Computed values

When gaseous AlF3(SMe2) (name: (dimethyl sulfide)trifluoroaluminium) is calculated with binary-encounter-Bethe (BEB) theory on Hartree-Fock orbitals with an ωB97M-V threshold (remark: not checked against measurements), the total electron-impact ionization cross section at 12 eV is 0.113 Å², the total electron-impact ionization cross section at 15 eV is 0.553 Å², the total electron-impact ionization cross section at 20 eV is 2.58 Å², the total electron-impact ionization cross section at 30 eV is 6.87 Å², the total electron-impact ionization cross section at 50 eV is 11.1 Å² and the total electron-impact ionization cross section at 70 eV is 12.5 Å².